DFT results

Q: What does HSE06 give for the point defect P_{i} in diamond-cubic Ge (remark: an unsure finite-size correction; a lower state may be missing; spin-orbit coupling matters here, and is left out; a charge may not be stable; this method missed its lab check)?
A: The (+/0) thermodynamic transition level above the valence band edge is 0.43 eV, the donor ionization energy (+/0) is 0.33 eV, the acceptor ionization energy (0/-) is 0.58 eV and the (0/-) thermodynamic transition level below the conduction band edge is 0.17 eV.